non-crystalline In–Ga–Zn oxide with [In]:[Ga]:[Zn] = 10:1:1, O atom (neighbours Ga at 1.86 Å (which has 4 O), In at 2.15 Å (6 O), In at 2.20 Å (6 O), In at 2.32 Å (7 O)), non-defective cell, melt-quench realization 1, spectrum broadened by 1 eV, photon energies calibrated using the experimental ZnO peak by r2SCAN with a full core hole (remark: not checked against measurements; a learned potential made the glass) -> maximum cross-section σ_max of the 1st of 2 O K-edge absorption peaks 1.01 Mb, oxygen K-edge photoabsorption cross section at peak 2 of 2 1.12 Mb
the reaction Al(CH3)* → Al* + CH3* on Al/Ni-terminated NiAl(110) by harmonic transition-state theory on r2SCAN+rVV10//rev-vdW-DF2 (remark: the same calculation in rev-vdW-DF2 missed its lab check on barriers) -> log₁₀ of the forward rate constant k_f (s⁻¹) at 200 °C -5.6, log₁₀ of the forward rate constant k_f (s⁻¹) at 300 °C -2.5, log₁₀ of the forward rate constant k_f (s⁻¹) at 400 °C -0.4, 300 °C reverse rate constant per site at unit coverages, log10(k/s⁻¹) 10.0
underdense amorphous InGaZnO₄ of density 5.53 g/cm³, Zn atom (bonded to 4 O; 3.61 Å from the defect) at interstitial H (charge +1; as a hydroxyl; nearest metals Zn at 2.5 Å, In at 2.6 Å, In at 2.6 Å, In at 2.7 Å and Ga at 2.9 Å) by r2SCAN meta-GGA (remark: not checked against measurements; a learned potential made the glass; without the cell's charged background, about 0.2 eV higher per unit of positive charge; with the core hole its sign may differ) -> Zn 1s binding energy shift in the initial-state approximation, relative to the Zn mean in the pristine film 0.02 eV, initial-state contribution to the Zn 1s binding energy shift, referenced to the same atom with no defect present 0.04 eV
sigma 9 asymmetric [11̄0] tilt boundary between the (552) and (1̄1̄2) faces of two fcc Rh grains by r2SCAN meta-GGA (remark: this method missed its lab check) -> E_GB 1.307 J/m^2, ΔV/A 0.25 Å
RhSi (Pnma), H bound to the Si vacancy, H coordinated by 3 Rh by r2SCAN+rVV10 on rescaled r2SCAN geometries (remark: not checked against measurements) -> binding energy of interstitial hydrogen to the vacancy excluding ZPE (positive for attraction) 1.19 eV, vacancy trap binding energy for the hydrogen interstitial (attraction positive, r2SCAN ZPVE included) 1.19 eV
bare Ru(0001) substrate, ordered monolayer of the thiol C6H6S (R-SH → RS* + ½ H2, R = phenyl), coverage 4.54 molecules nm⁻², 2 per surface cell by optB88-vdW on rev-vdW-DF2 geometries (remark: not checked against measurements; noisy by about 0.05 eV) -> substrate work function before coating 5.32 eV
bare Mo(110), reaction EtI → I* + C2H5* (EtI = iodoethane), 1.12 nm² cell by rev-vdW-DF2//r2SCAN+rVV10 (remark: r2SCAN+rVV10 missed its lab check on barriers; a lower path may exist) -> activation barrier from the adsorbed state 0.09 eV, apparent activation energy relative to the separated reactants -1.31 eV
interstitial F at the metastable form of the coincidence interface of Al-terminated θ-CuAl2(001) with N-terminated WC-type TaN(0001), 1.08 nm² of interface per solute atom, surface cell ratio 3:15, relative rotation 15°, residual TaN strain 0.1% / -3.7% by DFT (PBEsol) (remark: not checked against measurements; an idealized interface, with no sites tried inside the TaN; the clean interface may be only metastable; a lower structure may exist) -> segregation energy at the most stable site, relative to an interstitial site in bulk CuAl₂ (negative = favourable) -0.88 eV
gas-phase reaction e + MnS₂ → MnS + S⁺ + 2e by B2GP-PLYP-D3(BJ)//ωB97X-D3(BJ) (remark: not checked against measurements) -> thermochemical threshold at 0 K 13.13 eV
HfO₂ (monoclinic, P21/c), epitaxially strained to the (011) plane of the polar phase at +2% biaxial strain, in its own lowest-energy orientation by DFT (PBEsol) (remark: not checked against measurements) -> shortest edge length of the pseudo-cubic unit cell 4.888 Å, second-longest pseudocubic lattice parameter 5.016 Å, max(a_pc, b_pc, c_pc) 5.333 Å
alpha-AlF₃ (011̄2), 5-fold coordinated site, reaction Al(NMe2)2* + F* + HNMe2(g) → Al(NMe2)3* + HF(g) at a top Al atom (originally bonded to 5 F), A = 1.92 nm² per surface cell by rev-vdW-DF2//r2SCAN+rVV10 (remark: not checked against measurements; a state may be metastable) -> reaction energy of the ligand uptake step 1.34 eV
aqueous cleavage of the B-O bond of [B(OH)F2-OSiH3]⁻ (a cluster model of borosilicate glass) by H3PO4, dissociative mechanism, 3 additional explicit waters, etchant concentration 1 mol/L by PBE0-D3(BJ)/SMD//B3LYP-D4 (remark: this method missed its lab check; the change with temperature is unreliable; rough, as its top isn't a saddle) -> log10(k_Eyring/s⁻¹) per bond at 80 °C with 1 mol/L etchant 3.4, log10(k_Eyring/s⁻¹) per bond at 160 °C with 1 mol/L etchant 3.4
4H-SiC (P63mc), As on Si's site next to a vacancy of C, 4H polytype, charge +1, on the C site with 4 Si at 1.88 to 1.90 Å and the Si site with 4 C at 1.89 to 1.90 Å, atom: Si with 3 C at 1.85 to 1.89 Å, 1.9 Å from the defect by PBEsol ΔSCF on r2SCAN geometries (remark: such values missed their lab check; the frozen core may make Si's shifts 10 to 20% too large) -> Si 2p XPS chemical shift vs. the equivalent site in the defect-free crystal 0.27 eV, Si 2p core-level binding energy shift relative to the average over Si sites in the perfect crystal 0.25 eV
zinc blende Al0.67Sc0.33N with Be on 2.08% of the cation sites and O on 2.08% of the anion sites, stress-free, one quasi-random Al31Sc16BeN47O cell by r2SCAN+rVV10 -> N effective coordination number 3.8, average bond length l_av of N 1.942 Å, O effective coordination number 2.7, average bond length l_av of O 1.870 Å
gas-phase ion-pair formation e⁻ + WCp2H → WCp2⁺ + H⁻ + e⁻ by PBE0-D3(BJ)//ωB97X-D3(BJ) (remark: not checked against measurements) -> thermochemical threshold at 0 K 8.13 eV
clean copper (111) surface, reaction SiMe2(tBu)(NMe2) → SiMe2(tBu)* + NMe2* (SiMe2(tBu)(NMe2) = (tert-butyl)(dimethylamino)dimethylsilane), slab cell with a surface area of 0.88 nm² by rev-vdW-DF2//r2SCAN+rVV10 (remark: not checked against measurements) -> ΔE_rxn (separated reactants → adsorbed products) -0.04 eV